MnAlF5 (Cmcm) was studied in r2SCAN, where its calculated band gap E$_g$ equals 3.97 eV.